DFT results

bare TiN(100) modified by O replacing N (11.2 per square nanometre), recoil ejection of Ti from the surface, kick along the outward normal to the Ti atom, which has 5 Ti-O bonds to the surface and lies 0.88 Å below the highest atom, 0.71 nm² cell at 0 K, one trajectory after a recoil of 5.955 eV
functional: r²SCAN molecular dynamics
magnetisation integrated within the Ti's atomic spheres at t = 10.56 fs: 1.00 Bohr magnetons
magnetisation integrated within the Ti's atomic spheres at t = 22.78 fs: 1.53 Bohr magnetons
magnetisation integrated within the Ti's atomic spheres at t = 36.54 fs: 1.91 Bohr magnetons
magnetisation integrated within the Ti's atomic spheres at t = 49.93 fs: 2.12 Bohr magnetons
magnetisation integrated within the Ti's atomic spheres at t = 69.58 fs: 2.29 Bohr magnetons
magnetisation integrated within the Ti's atomic spheres at t = 92.04 fs: 2.40 Bohr magnetons